CaCuAl6 (space group P4/mmm, tetragonal)
functional: r2SCAN
formation energy: -0.22 eV per atom

Hf6NiPt (space group Pm-3)
functional: WC
remark: doubtful: it includes the strain energy of another functional's geometry
formation energy: -0.28 eV per atom

WC-type HfS
functional: LDA
formation energy: -1.80 eV per atom

KLaIn2I6 (space group R3, rhombohedral)
functional: PET-OMAD-S+D3(BJ) (machine-learned potential)
remark: doubtful: it relaxed to a cell whose proportions differ from the given one's by over 8%
formation energy: -1.23 eV per atom

Au3In (space group I4/mmm, tetragonal)
functional: HSE06
formation energy: -0.15 eV per atom

LiLa2FeO6 (space group R-3, rhombohedral)
functional: HSE06
remark: not the ground state
formation energy: -2.54 eV per atom

CaAl4 (space group I4/mmm, tetragonal)
functional: r2SCAN
formation energy: -0.22 eV per atom

GaAlO3 (space group Pmn21)
functional: BLYP
formation energy: -2.40 eV per atom

MgCd2Hg2Te5 (space group I-4m2, tetragonal)
functional: AM05
formation energy: -0.39 eV per atom

ScIn3Se6 (space group R3, rhombohedral)
functional: RPA@r2SCAN
formation energy: -0.92 eV per atom

Mg3NbIr4 (space group P4/mmm)
functional: r2SCAN
formation energy: -0.57 eV per atom

SrLiCu2 (space group R-3m, rhombohedral)
functional: mBEEF
formation energy: -0.09 eV per atom